Calculations on an O atom (neighbours Zn at 2.05 Å (which has 4 O), Zn at 2.07 Å (4 O), Zn at 2.07 Å (5 O), In at 2.16 Å (5 O)) in amorphous In-Zn oxide (In:Zn = 1:2) (defect-free, quenched sample 6, 1 eV broadening, energy scale calibrated to ZnO's measured peak) with LAK with a full core hole on r2SCAN geometries (remark: such values missed their lab check; a learned potential made the glass) yield an onset energy of the oxygen K-edge NEXAFS spectrum at the 0.25 Mb level of 531.36 eV, an absorption-weighted mean photon energy ⟨E⟩ at the O K edge from 528 to 548 eV of 538.43 eV, an energy position of peak 1 of 4 in the O K-edge X-ray absorption near-edge structure of 533.0 eV, an O K-edge NEXAFS peak energy (2nd peak out of 4) of 534.5 eV, an O K-edge photoabsorption peak location (no. 3 of 4) of 536.5 eV and a X-ray absorption peak energy E$_p$ (O K edge, 4th of 4 peaks) of 543.3 eV.
Calculations on the reaction Si-O + HF → Si-F + H-O of one molecule with one Si-O bond in amorphous CaMgSi2O6 (at one 1.62 Å bond picked for a low transition state, with the attacked Si bonded to 4 O, and the leaving O to 1 Si and 2 Mg at angles of 110° and 120° to the bond) with r2SCAN+rVV10 (remark: a learned potential made the glass; other bonds change too; the attacked bond doesn't fully break) yield a ΔZPE of reaction (vs. free molecule + bare glass) of 0.12 eV.
With LDA on r2SCAN+rVV10 geometries, we obtain for a free-standing (001) film of 6 cation layers cut from polar orthorhombic (Pca21) HfO2 (polar axis c, 1×2 cell, with 2 × (OH⁻ added on the positive face and H⁺ added on the negative face), doped with 1 Y for Hf and 1 interstitial H per 52 Å² cell, dopants in the middle layers) (remark: not checked against measurements; includes a rearrangement of a face) an Y incorporation energy (sources: bixbyite Y$_2$O$_3$ and H$_2$O, sink: monoclinic HfO$_2$) of -0.614 eV per Y.
Calculations on ReCl$_5$ + SiH$_2$I$_2$ → ReCl$_4$I + SiH$_2$ClI (gas-phase ligand exchange) with PBE0-D3(BJ)//ωB97X-D3(BJ) (ωB97X-V for some structures) (remark: not checked against measurements; strong spin-orbit coupling is left out) yield a ΔH‡(298 K) relative to separated reactants on the triplet surface of 41.0 kJ mol⁻¹.